DFT results

1. a-In-Ga-O (cation ratio In:Ga = 1:5), O atom (of a hydroxyl; neighbours Ga at 1.90 Å (which has 4 O), In at 2.27 Å (6 O), In at 2.35 Å (6 O); H at 0.972 Å; 0.97 Å from the defect) at interstitial H (charge +1; as a hydroxyl; nearest metals Ga at 2.3 Å, In at 2.6 Å, Ga at 2.7 Å, In at 2.9 Å and In at 2.9 Å): r2SCAN (remark: such values missed their lab check; a learned potential made the glass) quadrupole coupling C_Q of ¹⁷O -6.57 MHz, field-gradient asymmetry η 0.86
2. a-Ga-Zn-O (cation ratio Ga:Zn = 2:1), O atom (bonded to 3 Ga and 1 Zn; 2.44 Å from the defect) at an O vacancy holding one H (charge -1; as H on metal; the missing O was bonded to 3 Ga; nearest metals Ga at 1.7 Å, Ga at 1.8 Å, Ga at 2.2 Å, Zn at 2.9 Å and Ga at 3.1 Å): r2SCAN (remark: such values missed their lab check; a learned potential made the glass; metals trap two of the electrons) quadrupole coupling C_Q of ¹⁷O -2.70 MHz, field-gradient asymmetry η 0.47